Crystal, Symmetry, Functional, Result, experiment
BaMg2, "Fd-3m, No. 227", r²SCAN+rVV10, net spin moment 0.00 Bohr magnetons per atom, -
Nb2SeSCl2, "P3m1, No. 156", r²SCAN+D4, formation enthalpy -1.38 eV atom⁻¹, -
InMo3Te3, P63/m, "PBEsol, quasi-harmonic to first order", average linear thermal expansion coefficient at 300 K (PBEsol) 21.0 ×10⁻⁶ K⁻¹; thermodynamic Gruneisen parameter γth from PBEsol at T = 300 K 1.30; PBEsol thermal pressure coefficient at 300 K 2.10 MPa/K, -
Mg4Ru3B5, "C2, No. 5", DFT-r2SCAN, formation enthalpy -0.02 eV atom⁻¹, -
silver niobate, "R-3, No. 148", PBE0, calculated bandgap 4.67 eV, AgNbO3 (phase not stated): band gap = 2.9 eV
Rb2CdBr4, "I4/mmm, No. 139", r²SCAN+rVV10, ω_max(Γ) without LO-TO splitting 180 cm⁻¹; frequency of the most intense Raman mode in the 120–400 cm⁻¹ range 133 cm⁻¹; Raman scattering efficiency of the strongest peak in the 120–400 cm⁻¹ range 141.2 10⁻⁹ per cm and steradian; Raman efficiency summed over all non-longitudinal modes between 120 and 400 cm⁻¹ 141.2 10⁻⁹ per cm and steradian; Raman area ratio A_peak/A_total (strongest peak within 120–400 cm⁻¹ over full spectrum) 98 %, -
AgFeSe2, "Pna2_1, No. 33", DFT-r2SCAN, net spin moment 0.00 Bohr magnetons per atom, -
LiSbTe2, "R-3m, No. 166", "PBEsol, on the structure from r²SCAN+rVV10, of the electrons alone", PBEsol refractive index 4.446; PBEsol birefringence 1.029, -